Computed values

Compound; System; Functional; Result
[Ti(H2O)7]⁴⁺ in aqueous solution; capped trigonal prismatic, singlet; ωB97M-V/SMD//B3LYP-D4 with no outer waters; "partial charge on Ti from IAO population analysis 1.71 e; average intrinsic atomic orbital (IAO) charge per coordinated water molecule 0.33 e; maximum hydrogen IAO charge 0.476 e"
monocation [TiO(H2PO4)(H2O)4]⁺ in water solution; "distorted octahedral, singlet, ligand bound by 1 phosphoryl O, protonated at phosphoryl O ×2; ligand, in any protonation state: phosphate"; ωB97M-V/SMD//B3LYP-D4 with no outer waters; "partial charge on Ti from IAO population analysis 1.44 e; IAO charge on the H2PO4 ligand -0.64 e; average intrinsic atomic orbital (IAO) charge per coordinated water molecule 0.19 e; partial charge of the oxo oxygen in the intrinsic atomic orbital basis -0.57 e; maximum hydrogen IAO charge 0.456 e"
neutral complex [TiO(C4H2O4)(H2O)3] in water; "distorted octahedral, singlet, ligand bound by 2 carboxyl O; ligand, in any protonation state: maleate"; ωB97M-V/SMD//B3LYP-D4 with no outer waters; "partial charge on Ti from IAO population analysis 1.41 e; intrinsic atomic orbital charge on the maleate ligand -1.26 e; partial charge of the oxo oxygen in the intrinsic atomic orbital basis -0.62 e; average intrinsic atomic orbital (IAO) charge per coordinated water molecule 0.16 e; maximum hydrogen IAO charge 0.448 e"
aqueous [Ti(NO3)(OH)(H2O)4]²⁺; "pentagonal bipyramidal, singlet, ligand bound by 2 O; ligand, in any protonation state: nitrate"; ωB97M-V/SMD//B3LYP-D4 with no outer waters; "partial charge on Ti from IAO population analysis 1.53 e; IAO charge on the NO3 ligand -0.45 e; average intrinsic atomic orbital (IAO) charge per coordinated water molecule 0.25 e; IAO partial charge of the OH ligand -0.08 e; maximum hydrogen IAO charge 0.458 e"
neutral complex [Ti(C5H7NO4)(OH)2(H2O)] in water; "distorted octahedral, singlet, ligand bound by 1 amine N and 2 carboxyl O; ligand, in any protonation state: L-glutamate"; ωB97M-V/SMD//B3LYP-D4 with no outer waters; "partial charge on Ti from IAO population analysis 1.46 e; intrinsic atomic orbital charge on the L-glutamate ligand -0.99 e; ⟨q_IAO⟩ of the OH ligands -0.32 e; sum of IAO atomic charges over the coordinated water molecule 0.17 e; maximum hydrogen IAO charge 0.440 e"
neutral complex [TiF4(H2O)2] in water; octahedrally coordinated, singlet spin state; ωB97M-V/SMD//B3LYP-D4 with no outer waters; "partial charge on Ti from IAO population analysis 1.67 e; average intrinsic atomic orbital (IAO) charge per F ligand -0.51 e; average intrinsic atomic orbital (IAO) charge per coordinated water molecule 0.18 e; maximum hydrogen IAO charge 0.441 e"